Calculated properties

At the r²SCAN+U level, monoclinic Cu3SnO5 [C2/c] shows a cell volume per atom of 12 Å³/atom.
According to r²SCAN+U, monoclinic Mn3WO6 [Pc] has a heat of formation of -2.1 eV per atom.
According to r²SCAN, cubic ordered AuGa1.5Al0.5 [Pn-3m] has a density of 9.44 g/cm3, an energy above the lowest-energy combination of other phases of 11 meV atom⁻¹, a cohesive energy per atom of 3.42 eV per atom and a DOS at EF of 0.29 per eV per atom.
According to r²SCAN+U, orthorhombic Y3FeO6 [Cmc21] has an altermagnetic (AM) stabilisation energy ΔE = min(E_non-AM) − min(EAM) of -4.3 meV per magnetic atom.
At the HSE06 level, orthorhombic Li2B3O2N2F [Cmc21] shows a theoretical bandgap of 7.8 eV.
At the r²SCAN level, ScV6O8 [I-42m] shows a modulus of rigidity of 86 GPa and a Young modulus of 220 GPa.
At the r²SCAN+rVV10 level, trigonal Na2ZrI6 [P-31m] shows a density of 4.45 g/cm3 and a cohesive energy per atom of 3.09 eV per atom.
At the r²SCAN+DMFT at 600 K with U = 9.4 eV, paramagnetic level, orthorhombic CuSiO3 [Pmma] (u: 9.4, double counting: following, bands: r2scan, kelvin: 600) shows a largest screened local moment along one axis from paramagnetic DMFT of 0.86 Bohr magnetons and a largest single-axis instantaneous local moment from dynamical mean-field theory of 0.94 Bohr magnetons.
At the r²SCAN level, the (101) surface plane of tetragonal ordered Mn2Co4SiAs0.5P0.5 [P4/mmm] shows an E_surf of 2.0 J/m2.
At the r²SCAN level, monoclinic Mn3O2Se [C2/c] shows a cell volume per atom of 16 Å³/atom.
According to r²SCAN, triclinic GeRuSiO6 [P1] has a largest atomic magnetic moment of 1.05 Bohr magnetons, a μ_0M_s of 0.01 T and a spin polarization ratio at the Fermi energy (absolute value) of 15 %.
At the r²SCAN level, triclinic Hf2GeO2 [P-1] shows a density of 10.13 g/cm3, an energy above the lowest-energy combination of other phases of 53 meV atom⁻¹, a cohesive energy per atom of 6.96 eV per atom and a DOS at EF of 0.12 per eV per atom.
According to PBEsol+DMFT at 600 K with a fixed double counting, paramagnetic, V4PtGa3 [P-4m2] (double counting: fixed, bands: pbesol, kelvin: 600) has a theoretical paramagnetic-phase band gap from dynamical mean-field theory of 0.0 eV, a DMFT mass enhancement of 1.47, an electronic specific heat coefficient γ per formula unit from dynamical mean-field theory of 36.2 mJ/(mol K²), a largest screened local moment along one axis from paramagnetic DMFT of 0.46 Bohr magnetons and a largest single-axis instantaneous local moment from dynamical mean-field theory of 1.95 Bohr magnetons.
According to PBEsol, TlCu3Ti2S5 [P21/m] has a heat of formation of -0.8 eV per atom.
According to r²SCAN, orthorhombic VMo2GaB4 [Pmmm] has a heat of formation of -0.5 eV per atom.
At the r²SCAN level, trigonal GdInO2 [P-3m1] shows a cell volume per atom of 17 Å³/atom.
At the r²SCAN+rVV10 level, NbNF2 [P21/c] shows a theoretical bandgap of 2.1 eV.
According to r²SCAN, the (130) surface plane of orthorhombic NbV2C [Cmcm] has a vacuum work function of 4.4 eV.
According to PBEsol+DMFT at 600 K with a fixed double counting, paramagnetic, tetragonal Co6Ni2B [P4/mmm] (double counting: fixed, bands: pbesol, kelvin: 600) has a theoretical paramagnetic-phase band gap from dynamical mean-field theory of 0.0 eV, a DMFT mass enhancement of 3.07, an electronic specific heat coefficient γ per formula unit from dynamical mean-field theory of 181.7 mJ/(mol K²), a largest screened local moment along one axis from paramagnetic DMFT of 1.39 Bohr magnetons and a largest single-axis instantaneous local moment from dynamical mean-field theory of 1.82 Bohr magnetons.
According to r²SCAN, the (110) surface plane of orthorhombic Sc4O [Cmce] has a vacuum work function of 3.4 eV.
At the r²SCAN level, hexagonal HfMn2C2 [P63/mmc] shows a density of 9.19 g/cm3, an energy above the lowest-energy combination of other phases of 221 meV atom⁻¹, a cohesive energy per atom of 5.87 eV per atom and a DOS at EF of 0.36 per eV per atom.
At the r²SCAN+rVV10 level, rock salt MgPo shows a relative total energy of the zincblende (ZB) structure of -34 meV atom⁻¹.
According to PBEsol+DMFT at 600 K with a fixed double counting, orthorhombic NbFeGe [Pnma] (double counting: fixed, kelvin: 600) has a minimum of the magnetic-ion character at the VBM and at the CBM (DMFT, 0 if gapless or if the gap is set by a wide band) of 0.00 %.
According to r²SCAN, VCrMn4Ge2C2 [Amm2] has a bulk modulus B0 of 146 GPa.